[r²SCAN+U] SFWO (P-1): theoretical density = 6.70 g/cc